ThCr2Si2-type barium iron arsenide(100) surface, 5.9 Å film; DFT-PBEsol (remark: doubtful); surface energy 1.47 J/m²
V2SeS(100) surface (Pmmn, no. 59), 8.0 Å film; SevenNet-0 (machine-learned potential); surface energy 0.83 J/m²
GeSiO4(100) surface (P-42_1m, no. 113), 8.7 Å film; DFT-r2SCAN (remark: doubtful: it includes the strain energy of another functional's geometry); surface energy 1.25 J/m²
Sr2TiSnO6 (I4/m), (100) surface, 11.3 Å film; DFT-PBE; surface energy 0.94 J/m²
GaAl2As3 (P3m1), (11-20) surface, 4.0 Å film; PET-MAD-S 1.6 (machine-learned potential); surface energy 0.64 J/m²
rocksalt columbium carbide(001) surface, 17.9 Å film; DFT-r2SCAN; surface energy 1.51 J/m² [experiment: NbC (Fm-3m): mean surface energy = 2.35 J/m²]
RuIrSi4(11-20) surface (R-3m, no. 166), 5.7 Å film; DFT (LDA) (remark: doubtful: it includes the strain energy of another functional's geometry); surface energy 1.77 J/m²
ZnHgSSe (P3m1), (11-20) surface, 6.2 Å film; MACE-MPA-0+D3(BJ) (machine-learned potential); surface energy 0.42 J/m²
tin(IV) oxide(0001) surface (P3_121, no. 152), 6.3 Å film; DFT-PBE (remark: doubtful: it includes the strain energy of another functional's geometry); surface energy 1.00 J/m²
FeAl (Pm-3m), (110) surface, 10.1 Å film; DFT-PBEsol; surface energy 2.21 J/m²
TiNbSi4(110) surface (F222, no. 22), 8.3 Å film; PET-OMAD-S (machine-learned potential); surface energy 2.53 J/m²
Cu3Au-type Ni3Mn(111) surface, 6.1 Å film; MACE-MPA-0 (machine-learned potential); surface energy 2.07 J/m²
CuInSSe(11-20) surface (P3m1, no. 156), 6.0 Å film; DFT-PBE; surface energy 0.26 J/m²
BaZn2Ga2(100) surface (P4/nmm, no. 129), 9.0 Å film; DFT-PBE; surface energy 0.72 J/m²
columbium(001) surface (Im-3m, no. 229), 6.6 Å film; optB86b-vdW (remark: doubtful: it includes the strain energy of another functional's geometry); surface energy 2.89 J/m² [experiment: Nb (Im-3m): mean surface energy = 2.1 J/m² (high temperature, near melting point)]
α-quartz germanium(IV) oxide(0001) surface, 5.6 Å film; DFT-PBE (remark: doubtful: it includes the strain energy of another functional's geometry); surface energy 1.73 J/m²
YbZrSi2(010) surface (Amm2, no. 38), 6.1 Å film; DFT-PBE; surface energy 1.54 J/m²
CoNiB2(010) surface (Amm2, no. 38), 4.4 Å film; PET-OMat-S (machine-learned potential); surface energy 2.78 J/m²
HfTaNbC3 (Imm2), (010) surface, 4.5 Å film; DFT-PBEsol; surface energy 2.02 J/m²
InBP2 (R3m), (11-20) surface, 5.4 Å film; DFT-PBE (remark: doubtful: it includes the strain energy of another functional's geometry); surface energy 0.06 J/m²
Co2NiSi6(100) surface (Immm, no. 71), 3.8 Å film; DFT-PBEsol; surface energy 1.80 J/m²
δ-titanium(II) hydride(110) surface (Fm-3m, no. 225), 7.7 Å film; DFT-r2SCAN; surface energy 1.70 J/m²
Cd2SSe(11-20) surface (P3m1, no. 156), 8.6 Å film; PBEsol+D3(BJ) (remark: doubtful: it includes the strain energy of another functional's geometry); surface energy 0.51 J/m²
MgCdHgTe3 (Imm2), (010) surface, 4.6 Å film; PET-OMAD-S (machine-learned potential); surface energy 0.22 J/m²
BaAl2Te4(100) surface (I422, no. 97), 4.2 Å film; rev-vdW-DF2 (remark: doubtful: it includes the strain energy of another functional's geometry); surface energy 0.30 J/m²
LiAuSn2(10-10) surface (P-3m1, no. 164), 15.0 Å film; DFT-PBEsol; surface energy 0.76 J/m²
ScBN2 (C2/m), (110) surface, 7.8 Å film; MACE-MPA-0 (machine-learned potential); surface energy 0.21 J/m²
rocksalt lead monotelluride(110) surface (Fm-3m, no. 225), 9.1 Å film; DFT-r2SCAN (remark: doubtful: it includes the strain energy of another functional's geometry); surface energy 0.26 J/m²
Fe3Co2Ni(010) surface (Cmmm, no. 65), 5.8 Å film; DFT-PBE; surface energy 2.32 J/m²
cuprostibite (dicopper antimonide), (100) face, 7.9 Å film; PET-MAD-S 1.6 (machine-learned potential); surface energy 0.93 J/m²
TiWSi4(110) surface (F222, no. 22), 4.0 Å film; DFT (LDA); surface energy 2.25 J/m²
TiNiGe2(100) surface (Pmn2_1, no. 31), 7.8 Å film; DFT-PBEsol; surface energy 1.30 J/m²